{"compound": "PtCd3Ag", "space_group": "Cm", "method": "WC", "N(E) within ~0.4 eV of E_F [states/eV per atom]": 0.279}
{"compound": "TiMnS4", "space_group": "C2/m", "method": "HSE", "N(E) within ~0.4 eV of E_F [states/eV per atom]": 0.068, "spin polarization around the Fermi energy [%]": 76.98, "largest atomic spin magnetic moment [Bohr magnetons]": 3.356}
{"compound": "Sc6Sb2As3Te", "space_group": "C2/m", "system": "neutral Te-on-As antisite (site 1 of 2), 36-atom cell", "method": "vdW-DF2", "N(E) within ~0.4 eV of E_F [states/eV per atom]": 0.364}
{"compound": "NbRu6Al5", "space_group": "C2/m", "system": "Sn substituting for Al (site 3 of 3), 1 in 10", "method": "MS-PBEl", "N(E) within ~0.4 eV of E_F [states/eV per atom]": 0.581}
{"compound": "alpha-B2Mo", "system": "Gd dopant on a Mo site, on 1 of 8 sublattice sites", "method": "r²SCAN", "N(E) within ~0.4 eV of E_F [states/eV per atom]": 0.428, "spin polarization around the Fermi energy [%]": -1.38, "total spin magnetic moment of the cell [Bohr magnetons]": 6.227, "largest atomic spin magnetic moment [Bohr magnetons]": 6.876}
{"compound": "cubic AgScZn2", "space_group": "Fm-3m", "system": "neutral Sc on the Ag site, supercell size: 32 atoms", "method": "r²SCAN", "N(E) within ~0.4 eV of E_F [states/eV per atom]": 0.402}
{"compound": "T′-La4Ni3O8", "system": "Li dopant on a Ni site (site 1 of 2), on 1 of 6 sublattice sites", "method": "GGA-PBEsol", "N(E) within ~0.4 eV of E_F [states/eV per atom]": 0.199, "spin polarization around the Fermi energy [%]": -20.81, "total spin magnetic moment of the cell [Bohr magnetons]": 1.607, "largest atomic spin magnetic moment [Bohr magnetons]": 0.375}
{"compound": "monoclinic Si4Ta3TiZr", "space_group": "P21", "method": "r²SCAN", "N(E) within ~0.4 eV of E_F [states/eV per atom]": 0.367, "ΔH_mix relative to Ti2Ta3Si4 (P21/c) and Zr2Ta3Si4 (P21/c) [meV atom⁻¹]": 5.139}
{"compound": "Sc5SiTe5", "space_group": "C2/m", "method": "BEEF-vdW", "N(E) within ~0.4 eV of E_F [states/eV per atom]": 0.328}
{"compound": "A15 AuTa3", "system": "La dopant on a Ta site, on 1 of 24 sublattice sites", "method": "GGA-PBEsol", "N(E) within ~0.4 eV of E_F [states/eV per atom]": 1.015}
{"compound": "tetragonal Pt5Zr3", "space_group": "P4/mmm", "method": "optPBE-vdW", "N(E) within ~0.4 eV of E_F [states/eV per atom]": 0.472}
{"compound": "Zn2Ge2TeSe", "space_group": "Pm", "method": "GGA-PBEsol", "N(E) within ~0.4 eV of E_F [states/eV per atom]": 0.364, "ΔH_mix relative to ZnGeTe (P3m1) and ZnGeSe (P3m1) [meV atom⁻¹]": 9.804}